- TaZrCN (P3m1): LDA density of states within about 0.2 eV of the Fermi level 0.697 states/eV per atom, mean Fermi velocity 2.967 10⁵ m/s
- CoPtGeSi (P21), +1.2% uniaxial strain parallel to [100]: PBE density of states within about 0.2 eV of the Fermi level 0.543 states/eV per atom, energy relative to the unstrained cell 0.430 meV/atom, uniaxial stress, positive in tension 0.771 GPa